formula & symmetry & case & theory & V/N [Å³/atom] \\
\hline
ordered Sc$_2$S$_{0.5}$Se$_{2.5}$ & C2/m & - & r²SCAN & 24 \\
Pd$_5$Au$_2$Cu & I4/mmm & +0.75% [100] uniaxial strain & PBEsol & 15 \\